First-principles data

[RPBE ΔSCF on r2SCAN+rVV10 geometries] bare Ru(0001) slab, Ru atom (bonded to 7 C, and to 2 Ru of the surface) of intact adsorbed tricarbonyl(1,3-cyclohexadiene)ruthenium, surface coverage 0.99 nm⁻² (remark: its lab check passed, but had no case like this; at best metastable, as a reacted form is lower; less sure for a transition metal in a compound): Ru 3d5/2 XPS peak position on a Fermi-referenced binding-energy scale calibrated with one measured line = 280.58 eV, ΔBE(Ru 3d5/2) vs. the substrate peak = 0.59 eV
[PBEsol ΔSCF on r2SCAN+rVV10 geometries] pristine RuAl(110), surface Ru atom (bonded to H, 6 Al and 4 Ru, and to B of the adsorbate; 0.1 Å above the adsorbate-free surface's top heavy atom; one of 2 alike) beside intact adsorbed BH3, surface coverage 1.00 nm⁻² (remark: its lab check passed, but had no case like this; partly dissociated, with a bond stretched by over 18%; its calibration, in a metal, may not carry over): Ru 3d5/2 XPS peak position on a Fermi-referenced binding-energy scale calibrated with one measured line = 279.02 eV